Calculated properties

BNiTe₃ in P3̄1m, no. 162 was studied in r2SCAN+rVV10, where its volume equals 22.1 Å³ per atom.

BaO₆TiY₂ in P6₃/mcm, no. 193 was studied in DFT-r2SCAN, where its density equals 4.24 g/cm³, its energy above competing phases equals 153 meV/atom and its cohesive energy equals 6.69 eV/atom.

Al₂H₁₂K₃Na₂Rb in P4/nmm, no. 129 was studied in the RPA on a reaction (on r2SCAN's orbitals), where its energy to give off H2 by the RPA equals 1.11 eV per molecule.

Within r2SCAN+rVV10, F₂OPt in P2₁2₁2, no. 18 is found to have a calculated band gap of 0.86 eV.